Computed values

DFT-r2SCAN run on zinc blende GeSi, Er_Si defect, ordered model, charge -1, Er relaxed off the site finished: distance r(Er–Ge) to the 3 nearest Ge atoms adjacent to Er or to its site before relaxation = 2.76 Å, interatomic distance between Er and the 4th nearest of the germanium atoms neighboring it or its starting position = 2.91 Å